[HSE12] Ga4NP2As (Cm), (010) surface, 9.3 Å film: ionization energy = 5.92 eV